{"formula": "Fe2MnNi2", "sg": "I4mm", "xc": "PET-OMat-S (machine-learned potential)", "Hill shear modulus [GPa]": 71.98, "VRH Young's modulus [GPa]": 181.2, "C11 [GPa]": 266.8, "C12 [GPa]": -0.34, "C13 [GPa]": 100.4, "C33 [GPa]": 194.6}